First-principles data

Compound	Symmetry	Case	Functional	Remark	Result
gas-phase reaction Ni(CO)3(PMe3) → Ni(CO)3 + PMe3	-	-	r²SCAN-D4//PBE0-D3(BJ)	this method missed its lab check	bond dissociation enthalpy, ΔH_298 159.0 kJ mol⁻¹
model native oxide of W: a-WO3, 4.1 OH nm⁻²	-	reaction O-H* + Hf(NMe2)4 → O-Hf(NMe2)3* + HNMe2 (Hf(NMe2)4 = tetrakis(dimethylamido)hafnium) at a full inhibitor layer of bis(dimethylamino)dimethylsilane (bound by SiMe2(NMe2)2 + 2 H* → SiC4H13N* + C2H7N; 2.0 per nm²), less one molecule per cell,, 1.46 nm² supercell, gas pressure 10 Pa	transition-state theory on r²SCAN+rVV10	not checked against measurements; from a constrained structure, not a true saddle; one patch of a glass that a learned potential made; the true top may be higher; with estimated vibrations	log10 of the net rate per site in s⁻¹ at 150 °C, ignoring competing reactions -5.5; log10 of the net rate per site in s⁻¹ at 250 °C, ignoring competing reactions -5.5; log10 of the net rate per site in s⁻¹ at 350 °C, ignoring competing reactions -5.4
CoSi2(111) (bare, Si-Co-Si termination)	-	surface Si atom (bonded to 2 Co and 2 Si, and to S of the adsorbate; level with the adsorbate-free surface's top heavy atom; one of 2 alike) beside adsorbed atomic S, θ = 0.91 nm⁻²	RPBE ΔSCF on r²SCAN+rVV10 geometries	its lab check passed, but had no case like this; a bond of the surface opens	EB(Si 2p3/2) (EF = 0, calibrated to one experimental line) 99.32 eV; Si 2p3/2 CLS relative to the substrate component -0.17 eV
alpha-quartz SiO2	P3221	interstitial Si, net spin 0 μB at charge +4 and 1 μB at charge +3, in a metastable form at charge +4	HISS	one charge is never the lowest (negative U); an unsure charge correction; this method missed its lab check	trap level Et − Ev (+4/+3) 2.19 eV; trap depth Ec − Et (+4/+3) 6.78 eV
non-crystalline In–Ga–Zn oxide with [In]:[Ga]:[Zn] = 1:1:2	-	O atom (bonded to 4 Zn at 1.93 to 2.10 Å), pristine, quenched model 5	LAK on r²SCAN geometries	such values missed their lab check; a learned potential made the glass	¹⁷O quadrupolar coupling constant C_Q 2.60 MHz
the gas-phase reaction MoOCl4 + Si(NH2)(OSiH3)3 → Mo(NHSi(OSiH3)3)(OH)Cl4	-	second reactant: a molecular model of an amino group on oxide; surface modeled: silicon oxynitride	PW6B95-D3(BJ)//ωB97X-D3(BJ) (ωB97X-V for some structures)	not checked against measurements	enthalpy of the singlet transition state relative to the separated reactants at 298 K 123.4 kJ mol⁻¹
amorphous InGaZnO4 quenched at 3 K/ps	-	In atom (bonded to 5 O; 3.79 Å from the defect) at interstitial H (charge +1; as a hydroxyl; nearest metals Zn at 2.5 Å, Zn at 2.6 Å, In at 2.7 Å, Zn at 2.9 Å and Zn at 3.0 Å)	HSE06 on r²SCAN geometries	such values missed their lab check, which had only other elements; a learned potential made the glass	quadrupole coupling constant C_Q of ¹¹⁵In -154 MHz
GaN	-	v_Ga-v_N pair, charge +2, spin 1, about Cs symmetry, nucleus: N with 3 Ga at 1.87 to 1.89 Å, 3.39 Å from the atom with the most spin	r²SCAN on HSE06 geometries	-	¹⁴N quadrupole coupling constant e²qQ/h -0.28 MHz; net spin within the atom's Voronoi cell 0.213 electrons
anatase-phase TiO2 in which zirconium replaces 1 of the titanium atoms in 8 formula units	-	-2% biaxially strained (101) film, Cm structure	r²SCAN+rVV10	not checked against measurements	calculated energy band gap 2.62 eV
non-crystalline In-Zn oxide of metal composition In:Zn = 1:3	-	O atom (bonded to 1 In and 3 Zn; 3.94 Å from the defect) at an O vacancy holding one H (charge +1; as H on metal; the missing O was bonded to 1 In and 3 Zn; nearest metals Zn at 1.9 Å, In at 2.1 Å, Zn at 2.3 Å, Zn at 2.8 Å and Zn at 3.2 Å)	LAK on r²SCAN geometries	such values missed their lab check; a learned potential made the glass	¹⁷O quadrupolar coupling constant C_Q 2.78 MHz
Ti-site-substituted SrTiO3 in the perovskite structure (1 Hf per 4 f.u.)	-	epitaxial (111) film, +2% in-plane biaxial strain, P1 symmetry	DFT-PBEsol	not checked against measurements; for one orientation of the dopants	calculated energy band gap 2.52 eV
the Al-terminated θ-CuAl2(110) / 7 atomic planes of N-terminated rock-salt TaN(111) / Al-terminated θ-CuAl2(110) junction	-	listed from the bottom up, matched at 3:7:3 surface cells, strained by up to 2.1%, each crystal's close-packed rows turned from the last one's by 17° then 17°	PBEsol + Landauer transport	the same calculation in r2SCAN missed its lab check on sharp joins of pure metals; an idealized interface; may not be converged	ASR (area-specific resistance) 7.74 fΩ m²; 1 − T̄ (T̄ = mean electron transmission probability) 87.6 %; Landauer conductance per unit area 0.1133 ×10¹⁵ S/m²
acac adlayer on Co/Si-terminated CoSi(100)	-	1.17 nm² cell, acac: acetylacetonate	optB88-vdW//rev-vdW-DF2	not checked against measurements	average formation energy per adsorbate at a coverage of 0.9 nm⁻², relative to gas-phase CH4, H2O and H2 3.46 eV; average formation energy per adsorbate at a coverage of 1.7 nm⁻², relative to gas-phase CH4, H2O and H2 3.40 eV; average formation energy per adsorbate at a coverage of 2.6 nm⁻², relative to gas-phase CH4, H2O and H2 3.82 eV; average formation energy per adsorbate at a coverage of 3.4 nm⁻², relative to gas-phase CH4, H2O and H2 4.04 eV; average formation energy per adsorbate at a coverage of 4.3 nm⁻², relative to gas-phase CH4, H2O and H2 4.35 eV; average formation energy per adsorbate at a coverage of 5.1 nm⁻², relative to gas-phase CH4, H2O and H2 4.68 eV
gas-phase ion-pair process e⁻ + GeF(NH2)2 → GeF(NH2)⁺ + NH2⁻ + e⁻	-	-	ωB97M-V//ωB97X-D3(BJ)	not checked against measurements	thermochemical threshold at 0 K 10.25 eV
SiC	P63mc, hexagonal	Al_Si at the Si core of the basal-plane 30° Shockley partial dislocation, 4H polytype, Burgers vector 1/3⟨1-100⟩, line along ⟨11-20⟩, glide plane (0001), core structure: glide set, with its core atoms paired along the line, one defect per 12.3 Å of line	HSE06 on r²SCAN geometries	the same calculation in r2SCAN missed its lab check in Si	defect–dislocation interaction energy, attraction counted as positive, Fermi energy 0.72 eV above the valence band edge 1.62 eV; defect–dislocation interaction energy, attraction counted as positive, Fermi energy 2.96 eV above the valence band edge 0.36 eV
F on O's site in amorphous In-Ga-Zn oxide (In:Ga:Zn = 5:1:6)	-	-	DD-PBE0	a learned potential made the glass; not checked against measurements; some sites trap no further electrons; some of its traps are shallow in r2SCAN, and may ionise in a larger cell	standard deviation of the (+1/-1) charge transition level over sites 0.29 eV
Hf0.5Zr0.5O2 in the tetragonal P42/nmc structure with La replacing 6.25% of the cations, charge-balanced by vacancies on 1.56% of the O sites	-	epitaxially strained to the (111) plane of the polar phase at -1% biaxial strain, in its own lowest-energy orientation, single Hf15Zr15La2O63 SQS	r²SCAN+rVV10	the tetragonal cell is distorted, and is tetragonal only on average	crystal density 8.107 g/cm3; ω_eff of the polar phonons 187 cm⁻¹
Mo(C6H6)2 adsorbed on bare θ-TaN(0001), ending in Ta	-	coverage 1.12 per nm², intact	r²SCAN+rVV10	partly dissociated, with a bond stretched by over 18%; the surface is metastable, as it has a lower form	adsorbate charge state from Bader charge analysis (net charge, electron gain negative) -2.16 e; work function change upon adsorption -2.25 eV
interstitial O in a heterostructure of amorphous HfO2 between TaN(001) electrodes	-	at interface 1, 2.1 Å away from the last atomic plane of the electrode, 8.0×10¹³ cm⁻²	LAK	one site in one model	ΔN_Bader of the electrode due to the defect (positive for electrons gained) -0.66; Bader effective charge of the O atom (negative = electrons gained) -1.38 e
non-crystalline In-Ga oxide of metal composition In:Ga = 3:1	-	In atom (bonded to 5 O; to 6 O without the defect; 2.97 Å from the defect) at an O vacancy (charge +2; the missing O was bonded to 4 In; nearest metals In at 2.0 Å, In at 2.2 Å, In at 2.3 Å, In at 3.0 Å and Ga at 3.2 Å)	DFT (r2SCAN)	not checked against measurements; a learned potential made the glass; without the cell's charged background, about 0.2 eV higher per unit of positive charge; with the core hole its sign may differ	initial-state indium 1s core-electron binding energy minus its mean value in the film without defects 0.23 eV; initial-state In 1s core-level binding energy shift relative to the same atom in the defect-free structure 0.27 eV
bare Cu(111) versus methylated amorphous SiO2 (a model of SiOCH), with 2.8 Si-CH3 and 1.4 OH per nm²	-	initial uptake of SiH2I2 after the inhibitor (dimethylamino)trimethylsilane (100 Pa; a layer with a one-molecule gap in each cell wherever it stays, which leaves SiOCH with none), precursor at 10 Pa	transition-state theory on r²SCAN+rVV10 (no better than guessing on published processes)	this method missed its lab check on sticking probabilities; first steps on ideal surfaces, not a film's selectivity; one patch of a glass that a learned potential made; the slab may have a lower form; this approach missed its lab check on selectivity; uptake on Cu(111) may be too high	base-10 logarithm of the uptake rate on Cu(111) relative to SiOCH at 250 °C 9.4; base-10 logarithm of the uptake rate on Cu(111) relative to SiOCH at 400 °C 8.5; base-10 logarithm of the uptake rate on Cu(111) relative to SiOCH at 550 °C 8.0
an isolated pair of neutral Ti and Tl atoms	-	lowest electronic state found	scalar-relativistic r²SCAN	-	E(HOMO) at a distance of 1.3 Å -4.10 eV; E(HOMO) at a distance of 1.4 Å -4.14 eV; E(HOMO) at a distance of 1.5 Å -3.70 eV; E(HOMO) at a distance of 1.6 Å -3.29 eV; E(HOMO) at a distance of 1.8 Å -3.47 eV; E(HOMO) at a distance of 2 Å -3.66 eV
the aqueous equilibrium [Y(HO2)2(H2O)5]⁺ + HO2⁻ ⇌ [Y(HO2)3(H2O)3] + 2 H2O	-	ligand, in any protonation state: peroxide	r²SCAN-D4/SMD//B3LYP-D4 with 12 explicit outer waters	the same calculation in ωB97M-V/SMD missed its lab check; the method's mean absolute error on like measurements is 1.9 log units	common logarithm of the equilibrium binding constant at 25 °C 5.3
Ta	Im-3m, cubic	freestanding 0.66 nm thick membrane with (100) surface orientation, made, 4 atomic layers thick, [011] transport direction, T = 300 K	PBEsol + non-self-consistent spin-orbit coupling on rescaled r²SCAN geometries	not checked against measurements	width-normalised Sharvin conductance GSh/W 7.33 G₀/nm; Sharvin conductance per unit area 0.866 ×10¹⁵ S/m²; ratio of ballistic conductance per cross-sectional area to that of the bulk 0.480; conductivity normalised by its bulk value at the same constant τ 0.240
non-crystalline In-Zn oxide of metal composition In:Zn = 1:2	-	O atom (bonded to 2 In and 2 Zn; 2.92 Å from the defect) at interstitial H (charge -1; as H on metal; nearest metals Zn at 1.6 Å, In at 1.9 Å, Zn at 2.7 Å, Zn at 2.8 Å and Zn at 2.8 Å)	DFT (r2SCAN)	not checked against measurements; a learned potential made the glass; the structure isn't a minimum in HSE06; usually not the lowest form at this charge; without the cell's charged background, about 0.2 eV higher per unit of positive charge; with the core hole its sign may differ	initial-state oxygen 1s core-electron binding energy minus its mean value in the film without defects 0.38 eV; initial-state O 1s core-level binding energy shift relative to the same atom in the defect-free structure -0.04 eV
gas-phase dissociative electron attachment e⁻ + ZnMeBr → ZnMe⁻ + Br	-	-	CCSD(T)//ωB97X-D3(BJ)	not checked against measurements	thermochemical threshold at 0 K 3.33 eV
BuNH2 adsorbed on Ru(0001), with a quarter layer of O in hcp hollows (2×2)	-	not dissociated, surface concentration 0.99E14 cm-2	vdW-DF2	not checked against measurements	ΔE_ads (negative means binding) -1.43 eV
GaN (000-1) surface, 2×2, Ga adatoms, otherwise adsorbate-free	-	neutral Zn atom on Ga's site, periodic surface cell, 1.05 nm²	r²SCAN+rVV10	the polar slab has an unscreened field	Bader charge of the Zn atom (in an adatom's place) 1.04 e; Bader charge of the Zn atom (in the second atomic layer) 1.19 e; Bader charge of the Zn atom (in the fourth atomic layer) 1.12 e; Bader charge of the Zn atom (in the sixth atomic layer) 1.14 e
gas-phase EI fragmentation pathway FeCl(CO)4 + e⁻ → [FeCl(CO)3]⁺ + CO + 2e⁻	-	-	B2GP-PLYP-D3(BJ)//ωB97X-D3(BJ)	not checked against measurements	thermochemical threshold at 0 K 9.54 eV
gaseous CF2ClI	-	name: chlorodifluoroiodomethane	ωB97M-V//ωB97X-D3(BJ)	-	I 5p weight in the excess-electron MO of the relaxed anion 53 %; C 2p weight in the excess-electron MO of the relaxed anion 15 %; C 2s weight in the excess-electron MO of the relaxed anion 14 %; Cl 3p weight in the excess-electron MO of the relaxed anion 7 %; F 2p weight in the excess-electron MO of the relaxed anion 6 %; excess-electron orbital weight outside the occupied free-atom shells (relaxed anion) 5 %
EI fragmentation ZnCl(OH) + e⁻ → [OH]⁺ + ZnCl + 2e⁻ (gas phase)	-	-	PBE0-D3(BJ)//ωB97X-D3(BJ)	not checked against measurements	thermochemical threshold at 0 K 16.92 eV
w-AlN:Lu with Lu at 16.7% of cation sites	-	(0001)-oriented film at -2% biaxial strain, single Al40Lu8N48 special quasirandom structure	r²SCAN+rVV10	this method missed its lab check	in-plane optical dielectric constant (perpendicular to c) 4.62; optical dielectric constant along the c-axis 4.81